1. I1 In1 O6 Pb1 in P312: PBEsol min. optical phonon freq. at Γ (imag. as negative) 74.70 cm⁻¹, mean electronic dielectric constant ε∞ 4.817, orientationally averaged refractive index in the long-wavelength limit 2.195
2. L12 Ni3Fe: r2SCAN average DOS within approximately ±0.2 eV of the Fermi level 0.608 states/eV per atom, spin polarization near EF -57.00 %, Voigt–Reuss–Hill shear modulus 103.7 GPa, Young's modulus (Voigt–Reuss–Hill average) 267.0 GPa, c11 294.8 GPa, c12 167.3 GPa; vs expt.: C11 246 GPa (298 K), C12 148 GPa (298 K)
3. Al2 Mg1 O6 Pb1 in R3, on the lattice of MgAl2GeO6: MACE-MPA-0 (machine-learned potential) c44 108.5 GPa, ν_VRH 0.320, longitudinal wave velocity of the polycrystalline aggregate 7.752 km s⁻¹, speed of sound (shear waves, polycrystal) 3.988 km s⁻¹, Debye temperature (elastic) 631.5 K
4. Al1 C2 Ge1 Ti4 in P-6m2: r2SCAN average DOS within approximately ±0.2 eV of the Fermi level 0.374 states/eV per atom